{"compound": "ZnSc2O4", "space_group": "Fd-3m", "method": "r²SCAN", "bulk modulus B0 [GPa]": 165}
{"compound": "GaAlBAs3", "space_group": "P3m1", "method": "LDA", "bulk modulus B0 [GPa]": 88}
{"compound": "CoVO4", "space_group": "Cmmm", "method": "MACE-MPA-0 (machine-learned potential)", "bulk modulus B0 [GPa]": 110}
{"compound": "In4GaN5", "space_group": "Imm2", "method": "PET-OMAD-S (machine-learned potential)", "bulk modulus B0 [GPa]": 137}